crystal & method & remark & Γ_hop per path in the easiest direction at 100 °C [s⁻¹] & Γ_hop per path in the easiest direction at 250 °C [s⁻¹] & Γ_hop per path in the easiest direction at 400 °C [s⁻¹] \\
\hline
single Ag adatom on 3% biaxially tensile-strained Au(111) & transition-state theory on RPBE with r²SCAN+rVV10's prefactor & not checked against measurements; only a scale, as the barrier is under 3 kT & 1.7e+11 & 3.4e+11 & 4.9e+11 \\